Simulation summary

baddeleyite-type hafnium oxide, C atom occupying an O lattice site, lowest-energy structure taken separately for each charge by r2SCAN meta-GGA (remark: the supercell may bias an open shell's anisotropy; not checked against measurements) → lowest principal value of the defect elastic dipole, q = +1, Fermi energy at the valence-band maximum (expansion positive) 0.0 eV, intermediate principal value of the elastic dipole tensor (positive = expansive) for charge state +1, Fermi level at the VBM 3.0 eV, most positive principal value of the elastic dipole tensor for charge state +1, Fermi level pinned at the VBM (positive for an expansive defect) 9.8 eV
β-Si3N4 (P63/m), S on N's site, in its lowest form at each charge by r2SCAN meta-GGA (remark: not checked against measurements) → lowest principal value of the defect elastic dipole, q = +1, Fermi energy at the valence-band maximum (expansion positive) 10.0 eV, intermediate principal value of the elastic dipole tensor (positive = expansive) for charge state +1, Fermi level at the VBM 22.3 eV, most positive principal value of the elastic dipole tensor for charge state +1, Fermi level pinned at the VBM (positive for an expansive defect) 22.3 eV
ZrSiO4 (I41/amd), vacancy of Si, in its lowest form at each charge by DD-r2SCAN (remark: a doubtful state; the supercell may bias an open shell's anisotropy; not checked against measurements) → lowest principal value of the defect elastic dipole, q = -1, Fermi energy at the valence-band maximum (expansion positive) -3.2 eV, intermediate principal value of the elastic dipole tensor (positive = expansive) for charge state -1, Fermi level at the VBM 7.1 eV, most positive principal value of the elastic dipole tensor for charge state -1, Fermi level pinned at the VBM (positive for an expansive defect) 13.1 eV
c-indium oxide, O self-interstitial adjacent to a Ti atom occupying an In lattice site, lowest-energy structure taken separately for each charge by DD-r2SCAN (remark: not checked against measurements) → lowest principal value of the defect elastic dipole, q = +1, Fermi energy at the valence-band maximum (expansion positive) -3.1 eV, intermediate principal value of the elastic dipole tensor (positive = expansive) for charge state +1, Fermi level at the VBM -0.5 eV, most positive principal value of the elastic dipole tensor for charge state +1, Fermi level pinned at the VBM (positive for an expansive defect) 2.1 eV
theta-copper dialuminide, W atom occupying an Al lattice site by r2SCAN meta-GGA (remark: not checked against measurements) → lowest principal elastic dipole moment (positive sign: defect expands the lattice) -3.4 eV, median of the three elastic dipole tensor eigenvalues (positive when the crystal tends to expand) -1.7 eV, maximum eigenvalue of the elastic dipole tensor P_ij (positive = expansive) -0.5 eV
rock salt tantalum carbide, O interstitial defect, lowest-energy state along the hop path by RPBE (remark: not checked against measurements) → lowest principal elastic dipole moment (positive sign: defect expands the lattice) 20.1 eV, median of the three elastic dipole tensor eigenvalues (positive when the crystal tends to expand) 20.1 eV, maximum eigenvalue of the elastic dipole tensor P_ij (positive = expansive) 27.0 eV
diamond (carbon), Ag interstitial defect, lowest-energy state along the hop path by r2SCAN meta-GGA (remark: this method missed its lab check) → lowest principal value of the defect elastic dipole, q = +1, Fermi energy at the valence-band maximum (expansion positive) 44.6 eV, intermediate principal value of the elastic dipole tensor (positive = expansive) for charge state +1, Fermi level at the VBM 57.6 eV, most positive principal value of the elastic dipole tensor for charge state +1, Fermi level pinned at the VBM (positive for an expansive defect) 103.6 eV
4H-SiC (P63mc), interstitial H, in its lowest form at each charge by DD-r2SCAN (remark: not checked against measurements) → lowest principal value of the defect elastic dipole, q = +1, Fermi energy at the valence-band maximum (expansion positive) -0.2 eV, intermediate principal value of the elastic dipole tensor (positive = expansive) for charge state +1, Fermi level at the VBM 1.8 eV, most positive principal value of the elastic dipole tensor for charge state +1, Fermi level pinned at the VBM (positive for an expansive defect) 7.1 eV
aluminum nitride, O interstitial defect, lowest-energy structure taken separately for each charge by DD-r2SCAN (remark: the same atoms are lower as another defect; not checked against measurements) → lowest principal value of the defect elastic dipole, q = +1, Fermi energy at the valence-band maximum (expansion positive) 8.2 eV, intermediate principal value of the elastic dipole tensor (positive = expansive) for charge state +1, Fermi level at the VBM 12.2 eV, most positive principal value of the elastic dipole tensor for charge state +1, Fermi level pinned at the VBM (positive for an expansive defect) 22.0 eV
rhombohedral lanthanum aluminate (R3̄c, no. 167), Na interstitial defect, lowest-energy state along the hop path by DFT (PBEsol) (remark: rough, as the host's stress is far from linear; not checked against measurements) → lowest principal value of the defect elastic dipole, q = +1, Fermi energy at the valence-band maximum (expansion positive) 12.4 eV, intermediate principal value of the elastic dipole tensor (positive = expansive) for charge state +1, Fermi level at the VBM 18.0 eV, most positive principal value of the elastic dipole tensor for charge state +1, Fermi level pinned at the VBM (positive for an expansive defect) 28.7 eV
cubic Y2O3 (Ia-3), F on O's site next to interstitial H, in its lowest form at each charge by DD-r2SCAN (remark: not checked against measurements) → lowest principal elastic dipole moment at charge 0 (positive sign: defect expands the lattice) 2.8 eV, middle principal value of the elastic dipole tensor P_ij at q = 0 (positive = expands the crystal) 3.4 eV, P_1 in the 0 charge state (elastic dipole principal values ordered P_1 ≥ P_2 ≥ P_3, positive for dilatation of the crystal) 4.7 eV
zinc oxide, N atom occupying an O lattice site adjacent to a N atom occupying an O lattice site, lowest-energy structure taken separately for each charge by r2SCAN meta-GGA (remark: the pair may not be bound; not checked against measurements) → lowest principal value of the defect elastic dipole, q = -2, Fermi energy at the valence-band maximum (expansion positive) 0.3 eV, intermediate principal value of the elastic dipole tensor (positive = expansive) for charge state -2, Fermi level at the VBM 1.1 eV, most positive principal value of the elastic dipole tensor for charge state -2, Fermi level pinned at the VBM (positive for an expansive defect) 1.8 eV
corundum (alumina), H interstitial defect adjacent to a N atom occupying an O lattice site, lowest-energy structure taken separately for each charge by HSE06 hybrid DFT (remark: the pair may not be bound; not checked against measurements) → lowest principal value of the defect elastic dipole, q = -2, Fermi energy at the valence-band maximum (expansion positive) -6.3 eV, intermediate principal value of the elastic dipole tensor (positive = expansive) for charge state -2, Fermi level at the VBM 24.7 eV, most positive principal value of the elastic dipole tensor for charge state -2, Fermi level pinned at the VBM (positive for an expansive defect) 28.5 eV
β-gallium oxide (C2/m, no. 12), Ti atom occupying a Ga lattice site adjacent to a N atom occupying an O lattice site, lowest-energy structure taken separately for each charge by HSE06 hybrid DFT (remark: the pair may not be bound; the supercell may bias an open shell's anisotropy; not checked against measurements) → lowest principal value of the defect elastic dipole, q = +1, Fermi energy at the valence-band maximum (expansion positive) 1.6 eV, intermediate principal value of the elastic dipole tensor (positive = expansive) for charge state +1, Fermi level at the VBM 4.7 eV, most positive principal value of the elastic dipole tensor for charge state +1, Fermi level pinned at the VBM (positive for an expansive defect) 4.8 eV
hcp cobalt, substitutional Ti dopant by DFT (PBEsol) (remark: the same calculation in RPBE missed its lab check) → lowest principal elastic dipole moment (positive sign: defect expands the lattice) 4.5 eV, median of the three elastic dipole tensor eigenvalues (positive when the crystal tends to expand) 4.5 eV, maximum eigenvalue of the elastic dipole tensor P_ij (positive = expansive) 5.2 eV
zinc-blende GaP (F-43m), O on P's site next to interstitial H, in its lowest form at each charge by DD-r2SCAN (remark: not checked against measurements) → lowest principal elastic dipole moment at charge 0 (positive sign: defect expands the lattice) -10.9 eV, middle principal value of the elastic dipole tensor P_ij at q = 0 (positive = expands the crystal) -10.9 eV, P_1 in the 0 charge state (elastic dipole principal values ordered P_1 ≥ P_2 ≥ P_3, positive for dilatation of the crystal) 8.9 eV
silicon, vacancy adjacent to a substitutional As dopant, lowest-energy structure taken separately for each charge by r2SCAN meta-GGA (remark: the spin is unsure) → lowest principal value of the defect elastic dipole, q = -1, Fermi energy at the valence-band maximum (expansion positive) -27.0 eV, intermediate principal value of the elastic dipole tensor (positive = expansive) for charge state -1, Fermi level at the VBM -7.9 eV, most positive principal value of the elastic dipole tensor for charge state -1, Fermi level pinned at the VBM (positive for an expansive defect) -2.7 eV
B20 cobalt monosilicide, Sb atom occupying a Si lattice site by r2SCAN meta-GGA (remark: a doubtful electronic state; not checked against measurements) → lowest principal elastic dipole moment (positive sign: defect expands the lattice) 13.7 eV, median of the three elastic dipole tensor eigenvalues (positive when the crystal tends to expand) 13.7 eV, maximum eigenvalue of the elastic dipole tensor P_ij (positive = expansive) 17.3 eV
baddeleyite (zirconia), Pb atom occupying a Zr lattice site, lowest-energy structure taken separately for each charge by HSE06 hybrid DFT (remark: the supercell may bias an open shell's anisotropy; not checked against measurements) → lowest principal value of the defect elastic dipole, q = +1, Fermi energy at the valence-band maximum (expansion positive) 3.5 eV, intermediate principal value of the elastic dipole tensor (positive = expansive) for charge state +1, Fermi level at the VBM 6.2 eV, most positive principal value of the elastic dipole tensor for charge state +1, Fermi level pinned at the VBM (positive for an expansive defect) 10.7 eV
cubic BAs (F-43m), C on As's site next to interstitial H, in its lowest form at each charge by r2SCAN meta-GGA (remark: not checked against measurements) → lowest principal value of the defect elastic dipole, q = -1, Fermi energy at the valence-band maximum (expansion positive) -13.6 eV, intermediate principal value of the elastic dipole tensor (positive = expansive) for charge state -1, Fermi level at the VBM -13.6 eV, most positive principal value of the elastic dipole tensor for charge state -1, Fermi level pinned at the VBM (positive for an expansive defect) 8.3 eV
gallium nitride, W interstitial defect, lowest-energy structure taken separately for each charge by HSE06 hybrid DFT (remark: not checked against measurements) → lowest principal value of the defect elastic dipole, q = +2, Fermi energy at the valence-band maximum (expansion positive) 21.1 eV, intermediate principal value of the elastic dipole tensor (positive = expansive) for charge state +2, Fermi level at the VBM 26.1 eV, most positive principal value of the elastic dipole tensor for charge state +2, Fermi level pinned at the VBM (positive for an expansive defect) 38.3 eV
sinoite (disilicon dinitride oxide), Ti atom occupying a Si lattice site, lowest-energy structure taken separately for each charge by r2SCAN meta-GGA (remark: not checked against measurements) → lowest principal elastic dipole moment at charge 0 (positive sign: defect expands the lattice) 4.2 eV, middle principal value of the elastic dipole tensor P_ij at q = 0 (positive = expands the crystal) 8.7 eV, P_1 in the 0 charge state (elastic dipole principal values ordered P_1 ≥ P_2 ≥ P_3, positive for dilatation of the crystal) 9.8 eV
diamond-cubic Ge (Fd-3m), interstitial C, in its lowest form at each charge by HSE06 hybrid DFT (remark: the spin is unsure) → lowest principal elastic dipole moment at charge 0 (positive sign: defect expands the lattice) -3.1 eV, middle principal value of the elastic dipole tensor P_ij at q = 0 (positive = expands the crystal) 5.5 eV, P_1 in the 0 charge state (elastic dipole principal values ordered P_1 ≥ P_2 ≥ P_3, positive for dilatation of the crystal) 14.7 eV
cubic boron nitride (F4̄3m, no. 216), W interstitial defect, lowest-energy state along the hop path by r2SCAN meta-GGA (remark: a rival form or path lies close; not checked against measurements) → lowest principal value of the defect elastic dipole, q = +2, Fermi energy at the valence-band maximum (expansion positive) 26.2 eV, intermediate principal value of the elastic dipole tensor (positive = expansive) for charge state +2, Fermi level at the VBM 43.1 eV, most positive principal value of the elastic dipole tensor for charge state +2, Fermi level pinned at the VBM (positive for an expansive defect) 119.6 eV
alpha-quartz silica, Cu interstitial defect adjacent to a B atom occupying a Si lattice site, lowest-energy structure taken separately for each charge by r2SCAN meta-GGA (remark: the supercell may bias an open shell's anisotropy; not checked against measurements) → lowest principal value of the defect elastic dipole, q = +1, Fermi energy at the valence-band maximum (expansion positive) -5.9 eV, intermediate principal value of the elastic dipole tensor (positive = expansive) for charge state +1, Fermi level at the VBM -2.4 eV, most positive principal value of the elastic dipole tensor for charge state +1, Fermi level pinned at the VBM (positive for an expansive defect) 1.6 eV
L12 scandium trialuminide, Ir atom occupying an Al lattice site by r2SCAN meta-GGA (remark: not checked against measurements) → lowest principal elastic dipole moment (positive sign: defect expands the lattice) -3.8 eV, median of the three elastic dipole tensor eigenvalues (positive when the crystal tends to expand) -1.3 eV, maximum eigenvalue of the elastic dipole tensor P_ij (positive = expansive) -1.3 eV
tetragonal rutile tin dioxide, Ti atom occupying a Sn lattice site, lowest-energy structure taken separately for each charge by HSE06 hybrid DFT (remark: not checked against measurements) → lowest principal elastic dipole moment at charge 0 (positive sign: defect expands the lattice) -9.4 eV, middle principal value of the elastic dipole tensor P_ij at q = 0 (positive = expands the crystal) -6.4 eV, P_1 in the 0 charge state (elastic dipole principal values ordered P_1 ≥ P_2 ≥ P_3, positive for dilatation of the crystal) -5.6 eV
HfZrO4 (Pc), vacancy of O next to a vacancy of Zr, an ordered alloy, in its lowest form at each charge by HSEsol (remark: not checked against measurements) → lowest principal value of the defect elastic dipole, q = -2, Fermi energy at the valence-band maximum (expansion positive) 1.4 eV, intermediate principal value of the elastic dipole tensor (positive = expansive) for charge state -2, Fermi level at the VBM 8.0 eV, most positive principal value of the elastic dipole tensor for charge state -2, Fermi level pinned at the VBM (positive for an expansive defect) 15.5 eV
CuAu-type In₀.₅Ga₀.₅As, H interstitial defect, alloy with ordered site occupancies, energetically preferred defect structure taken separately for each charge by r2SCAN meta-GGA (remark: not checked against measurements) → lowest principal value of the defect elastic dipole, q = +1, Fermi energy at the valence-band maximum (expansion positive) 3.2 eV, intermediate principal value of the elastic dipole tensor (positive = expansive) for charge state +1, Fermi level at the VBM 5.1 eV, most positive principal value of the elastic dipole tensor for charge state +1, Fermi level pinned at the VBM (positive for an expansive defect) 9.3 eV
α-molybdenum disilicide, Y atom occupying a Mo lattice site by DFT (PBEsol) (remark: not checked against measurements) → lowest principal elastic dipole moment (positive sign: defect expands the lattice) 15.7 eV, median of the three elastic dipole tensor eigenvalues (positive when the crystal tends to expand) 15.7 eV, maximum eigenvalue of the elastic dipole tensor P_ij (positive = expansive) 24.6 eV
monoclinic IGZO (P2/m, no. 10), vacant O site adjacent to a Si atom occupying a Ga lattice site, chemically ordered cations, lowest-energy relaxed structure in each charge state by DD-r2SCAN (remark: the pair may not be bound; not checked against measurements) → lowest principal value of the defect elastic dipole, q = +3, Fermi energy at the valence-band maximum (expansion positive) -4.7 eV, intermediate principal value of the elastic dipole tensor (positive = expansive) for charge state +3, Fermi level at the VBM 5.1 eV, most positive principal value of the elastic dipole tensor for charge state +3, Fermi level pinned at the VBM (positive for an expansive defect) 18.6 eV
tetragonal hafnium silicate (I4₁/amd, no. 141), W interstitial defect, lowest-energy state along the hop path by DFT (PBEsol) (remark: the supercell may bias an open shell's anisotropy; not checked against measurements) → lowest principal value of the defect elastic dipole, q = +2, Fermi energy at the valence-band maximum (expansion positive) 12.7 eV, intermediate principal value of the elastic dipole tensor (positive = expansive) for charge state +2, Fermi level at the VBM 12.9 eV, most positive principal value of the elastic dipole tensor for charge state +2, Fermi level pinned at the VBM (positive for an expansive defect) 25.7 eV